Within HSE06 ΔSCF on r2SCAN+rVV10 geometries, an F atom (bonded to C, and to Al of the surface) of intact adsorbed hexafluorobutadiene on bare AlN(10-10) (coverage 1.08 per nm²) (remark: its lab check passed, but had no case like this; at best metastable, as a reacted form is lower) is found to have an E_B(F 1s) (adsorbate-free surface E_vac = 0, calibrated to one experimental line) of 692.92 eV. Within HSE06 ΔSCF on r2SCAN+rVV10 geometries, an F atom (bonded to Si; F-Si 1.64 Å) of intact adsorbed SiF4 on hydroxyl-covered monoclinic HfO2(001) with a bridging OH density of 7.6 × 10¹⁴ cm⁻² (surface concentration Γ = 0.95 nm⁻²) (remark: its lab check passed, but had no case like this) is found to have an E_B(F 1s) (adsorbate-free surface E_vac = 0, calibrated to one experimental line) of 690.64 eV. An F atom (in FN; bonded to N) of reacted NF3 (split into FN (on As and Ga) and 2 × F (on Ga)) on pristine GaAs(110) (surface concentration Γ = 0.74 nm⁻²) was studied in HSE06 ΔSCF on r2SCAN+rVV10 geometries (remark: its lab check passed, but had no case like this; other products may be lower; less sure, as electrons probably drifted into a level that the hole pulls down), where its E_B(F 1s) (adsorbate-free surface E_vac = 0, calibrated to one experimental line) equals 690.03 eV. Within HSE06 ΔSCF on r2SCAN+rVV10 geometries, a surface F atom (bonded to C of the adsorbate; 0.3 Å above the adsorbate-free surface's top heavy atom) beside reacted CF2 (turned into CF3 (with F from the slab, on Si)) on (101)-oriented α-cristobalite SiO2 with 4.9 × 10¹⁴ surface F atoms/cm² (surface concentration Γ = 0.61 nm⁻²) (remark: its lab check passed, but had no case like this; other products may be lower) is found to have an E_B(F 1s) (adsorbate-free surface E_vac = 0, calibrated to one experimental line) of 693.64 eV. An F atom (in ClF; bonded to Cl) of reacted ClF3 (split into ClF (on La) and 2 × F (on La)) on hexagonal La2O3 with a bare (0001) surface (surface concentration Γ = 0.83 nm⁻²) was studied in PBEsol ΔSCF on r2SCAN+rVV10 geometries (remark: its lab check passed, but had no case like this; other products may be lower; a little less sure, as it converged slowly), where its E_B(F 1s) (adsorbate-free surface E_vac = 0, calibrated to one experimental line) equals 689.55 eV. Within r2SCAN ΔSCF on HSE06 geometries, an added F atom (bonded to 1 Si at 1.59 Å; 0.9 Å into the amorphous SiO2 from the Si/SiO2 interface at the channel's lower face) at a Si dangling bond (backed by two Si and one O) with added F (charge 0; 0.2 Å into the amorphous SiO2 from the Si/SiO2 interface at the channel's lower face) in a stack of La-doped HfO2/SiO2 gate stack on Si(001) (remark: atoms' shifts narrowly missed their lab check; one small model of the interface) is found to have a F 1s BE (vs. Si VBM, calibrated to one measured peak) of 685.58 eV. An F atom (in F5W; bonded to W; F-W 1.86 Å; one of 4 alike) of the adsorbed product of the step WF6 → WF5* + F* on adsorbate-free Pt(111) (surface concentration Γ = 0.94 nm⁻²) was studied in RPBE ΔSCF on r2SCAN+rVV10 geometries (remark: its lab check passed, but had no case like this; the program warned about the relaxation's electronic state; the product may have lower forms), where its F 1s core-level binding energy relative to E_F (calibrated against one experimental peak) equals 684.01 eV. An F atom (bonded to Ga of the surface; F-surface Ga 1.75 Å) of reacted SF6 (split into F3S (on N), F (on N) and 2 × F (on Ga)) on pristine GaN(10-10) (surface concentration Γ = 1.01 nm⁻²) was studied in PBEsol ΔSCF on r2SCAN+rVV10 geometries (remark: its lab check passed, but had no case like this; other products may be lower), where its E_B(F 1s) (adsorbate-free surface E_vac = 0, calibrated to one experimental line) equals 688.58 eV. Within r2SCAN ΔSCF on r2SCAN+rVV10 geometries, an F atom (bonded to Si of the surface) of reacted XeF2 (split into Xe (with no bond to the surface), F (on Ge) and F (on Si)) on OH/H-terminated Si0.5Ge0.5(100) (OH on Si and H on Ge of each dimer, alternating sides along the row) (surface concentration Γ = 0.82 nm⁻²) (remark: its lab check passed, but had no case like this; one random arrangement of the alloy; other products may be lower) is found to have an E_B(F 1s) (adsorbate-free surface E_vac = 0, calibrated to one experimental line) of 690.27 eV. Within PBEsol ΔSCF on r2SCAN+rVV10 geometries, a surface F atom (bonded to Si of the adsorbate; level with the adsorbate-free surface's top heavy atom) beside reacted SiH2I2 (split into FH2ISi (with F from the slab, with no bond to the surface) and I (on Si)) on 2×1-reconstructed Si(100) slab with both atoms of every dimer singly F-terminated (surface concentration Γ = 0.85 nm⁻²) (remark: its lab check passed, but had no case like this; other products may be lower) is found to have an E_B(F 1s) (adsorbate-free surface E_vac = 0, calibrated to one experimental line) of 691.93 eV. An added F atom (bonded to 1 Ga at 1.77 Å; 1.0 Å into the amorphous SiO2 from the interface at the Ga face (0001) of GaN) at an O vacancy with added 2 F (charge 0; 0.9 Å into the amorphous SiO2 from the interface at the Ga face (0001) of GaN) in a stack of SiO2/GaN stack with interfaces on the polar GaN faces was studied in r2SCAN ΔSCF on HSE06 geometries (remark: atoms' shifts narrowly missed their lab check; one small model of the interface), where its F 1s BE referenced to the GaN VBM (calibrated to a single experimental peak) equals 682.22 eV. An F atom (bonded to Ti, and to Ru of the surface; one of 2 alike) of intact adsorbed TiF4 on Ru(0001) slab with an ordered (2×2) overlayer of O adatoms in threefold hcp positions (¼ monolayer) (surface concentration Γ = 0.99 nm⁻²) was studied in PBEsol ΔSCF on r2SCAN+rVV10 geometries (remark: its lab check passed, but had no case like this; a bond of the surface opens), where its F 1s core-level binding energy relative to E_F (calibrated against one experimental peak) equals 683.78 eV. An F atom (bonded to Ti; one of 2 alike) of intact adsorbed TiF4 on clean C54-TiSi2(001) slab (surface concentration Γ = 0.64 nm⁻²) was studied in r2SCAN ΔSCF on r2SCAN+rVV10 geometries (remark: its lab check passed, but had no case like this; the thin slab distorts; the surface is metastable, as it has a lower form), where its F 1s core-level binding energy relative to E_F (calibrated against one experimental peak) equals 683.95 eV. An F atom (in F3S, which has no bond to the surface; bonded to S; F-S 1.68 Å) of reacted SF6 (split into F3S (with no bond to the surface) and 3 × F (on Al)) on adsorbate-free Al(111) (surface concentration Γ = 0.91 nm⁻²) was studied in RPBE ΔSCF on r2SCAN+rVV10 geometries (remark: its lab check passed, but had no case like this; other products may be lower; a charge-transfer final state, so the main line may lie higher), where its F 1s core-level binding energy relative to E_F (calibrated against one experimental peak) equals 684.09 eV. An added F atom (bonded to 2 Hf at 2.11 Å with an angle of 139°; 5.5 Å into the amorphous HfO2 from the interface) at an O vacancy with added F (charge +1; 5.5 Å into the amorphous HfO2 from the interface) in a stack of bilayer of a-HfO2 on top of a-In2O3 was studied in r2SCAN ΔSCF on HSE06 geometries (remark: atoms' shifts narrowly missed their lab check; one small model of the interface), where its F 1s core-level binding energy referenced to the a-In2O3 VBM (calibrated against one experimental line) equals 684.08 eV.